Compound & Symmetry & Method & Result \\
\hline
CrNbO$_3$ & R$\bar{3}$c & r2SCAN meta-GGA & lattice parameter a 5.326 Å; unit-cell edge length c 14.18 Å; calculated density 5.515 g cm⁻³; nearest-neighbor distance averaged over all atoms 2.037 Å \\
YNiAl$_2$ & Cmcm & DFT (PBEsol) & lattice parameter a 4.019 Å; b 10.14 Å; unit-cell edge length c 6.813 Å; calculated density 4.821 g cm⁻³; nearest-neighbor distance averaged over all atoms 2.529 Å \\